Calculated properties

* RbRuCl6 (R-3m), F substituting for Cl, 1 in 24: r²SCAN-L (remark: doubtful: it includes the strain energy of another functional's geometry) substitution energy E$_{sub}$ -1.43 eV
* vanadium(III) oxyfluoride (VOF) (No. 92), (001)-oriented surface, 7.6 Å film: r²SCAN+D3(BJ)-ATM ionisation energy 3.74 eV
* MgSb$_{2}$F$_{8}$ (No. 12), sheet, 1 layer: rVV10 (remark: doubtful) electron effective mass m* 4.15 m₀
* SrYF$_{5}$ (No. 15), point defect Ti$_\text{Y}$, 1 in 4: DFT-PBEsol (remark: doubtful: two programs disagree under PBEsol) substitution energy E$_{sub}$ 3.75 eV
* Pt$_{2}$Te$_{3}$ (No. 167), point defect V$_\text{Pt}^{0}$, 30-atom cell, Te-rich: PET-OMat-S (machine-learned potential) E$_{f}$ -0.05 eV
* TiRh$_{2}$Pd (No. 123): DFT (LDA) density of states within about 0.4 eV of the Fermi energy 0.852 states/eV per atom
* Mn$_{2}$CoAl (No. 216), point defect Ga$_\text{Mn}$ (next to 4 Co and 4 Mn), 1 in 16: DFT-HSE06 (remark: doubtful: the moment doesn't fit the electron count, so bands are partly filled on this k-mesh) calculated HOMO-LUMO energy gap ΔE$_{HL}$ 0.000 eV, net spin magnetic moment per cell 62.77 μ_B, maximum spin magnetic moment on a single atom 3.783 μ_B
* IrIn2 (I4/mcm), (101) surface, 12.8 Å film: DFT (LDA) (remark: doubtful: it includes the strain energy of another functional's geometry) surface energy σ 1.31 J m⁻²